Simulation summary

[derived from HSE06, and from the study of self-trapping (r2SCAN+rVV10, with the carrier's self-interaction removed), with any spin-orbit correction] Na3Li(C2O4)2 (space group P-1): theoretical conduction band minimum relative to the small hole polaron level, with any spin-orbit correction to Eg = 1.54 eV
[derived from HSE06, and from the study of self-trapping (r2SCAN+rVV10, with the carrier's self-interaction removed), with any spin-orbit correction] Li29MgZnO(CN2)15(NH2) (space group Cm): theoretical conduction band minimum relative to the small hole polaron level, with any spin-orbit correction to Eg = 2.60 eV
[derived from HSE06, and from the study of self-trapping (r2SCAN, with the carrier's self-interaction removed), with any spin-orbit correction] Ba2Mo2O4(OH)F7 (space group P-1): theoretical conduction band minimum relative to the small hole polaron level, with any spin-orbit correction to Eg = 1.51 eV
[derived from HSE06, and from the study of self-trapping (r2SCAN, with the carrier's self-interaction removed), with any spin-orbit correction] Na2Ba4(O2)5 (space group C2/m): theoretical conduction band minimum relative to the small hole polaron level, with any spin-orbit correction to Eg = 1.50 eV
[derived from HSE06, and from the study of self-trapping (r2SCAN+rVV10, with the carrier's self-interaction removed), with any spin-orbit correction] C5H6O2N2 (space group Ibam): theoretical conduction band minimum relative to the small hole polaron level, with any spin-orbit correction to Eg = 3.79 eV
[derived from HSE06, and from the study of self-trapping (r2SCAN, with the carrier's self-interaction removed), with any spin-orbit correction] Na2Sr3(O2)4 (space group C2/m): theoretical conduction band minimum relative to the small hole polaron level, with any spin-orbit correction to Eg = 1.96 eV
[derived from HSE06, and from the study of self-trapping (r2SCAN+rVV10, with the carrier's self-interaction removed), with any spin-orbit correction] TlBaCaY(C2O4)4·8H2O (space group C2): theoretical conduction band minimum relative to the small hole polaron level, with any spin-orbit correction to Eg = 1.80 eV
[derived from HSE06, and from the study of self-trapping (r2SCAN, with the carrier's self-interaction removed), with any spin-orbit correction] BaGe4O9 (space group C2): theoretical conduction band minimum relative to the small hole polaron level, with any spin-orbit correction to Eg = 2.40 eV
[derived from HSE06, and from the study of self-trapping (r2SCAN, with the carrier's self-interaction removed), with any spin-orbit correction] BaI2 (space group P42/mnm): theoretical conduction band minimum relative to the small hole polaron level, with any spin-orbit correction to Eg = 2.46 eV
[derived from HSE06, and from the study of self-trapping (r2SCAN, with the carrier's self-interaction removed), with any spin-orbit correction] Cs6K3Al3H4F14 (space group Immm): theoretical conduction band minimum relative to the small hole polaron level, with any spin-orbit correction to Eg = 2.34 eV
[derived from HSE06, and from the study of self-trapping (r2SCAN, with the carrier's self-interaction removed), with any spin-orbit correction] Na2Ba2(O2)3 (space group P21/c): theoretical conduction band minimum relative to the small hole polaron level, with any spin-orbit correction to Eg = 2.22 eV
[derived from HSE06, and from the study of self-trapping (r2SCAN+rVV10, with the carrier's self-interaction removed), with any spin-orbit correction] Na15SrO(CN2)7(OH) (space group Cm): theoretical conduction band minimum relative to the small hole polaron level, with any spin-orbit correction to Eg = 2.61 eV
[derived from HSE06, and from the study of self-trapping (r2SCAN+rVV10, with the carrier's self-interaction removed), with any spin-orbit correction] Rb3Zn4InF12 (space group Im-3m): theoretical conduction band minimum relative to the small hole polaron level, with any spin-orbit correction to Eg = 1.73 eV
[derived from HSE06, and from the study of self-trapping (r2SCAN+rVV10, with the carrier's self-interaction removed), with any spin-orbit correction] leiteite ZnAs2O4: theoretical conduction band minimum relative to the small hole polaron level, with any spin-orbit correction to Eg = 3.49 eV
[derived from HSE06+D3, and from the study of self-trapping (r2SCAN+rVV10, with the carrier's self-interaction removed), with any spin-orbit correction] CdCl2 (space group P-3m1): theoretical conduction band minimum relative to the small hole polaron level, with any spin-orbit correction to Eg = 2.83 eV
[derived from HSE06, and from the study of self-trapping (r2SCAN+rVV10, with the carrier's self-interaction removed), with any spin-orbit correction] NaHTeOF6 (space group P1): theoretical conduction band minimum relative to the small hole polaron level, with any spin-orbit correction to Eg = 1.44 eV